DFT results

vdW-DF3-opt1 run on SrPSe3 [P21/c], (100) surface, 11.5 Å film finished: calculated smallest direct gap = 2.044 eV
DFT-r2SCAN run on orthorhombic GeSiTi(0 1 0) [Fdd2], t_film = 6.5 Å finished: mean distance to the nearest neighbour = 2.595 Å, distance between the film's outermost nuclei = 4.558 Å, shortest distance between two atoms = 2.569 Å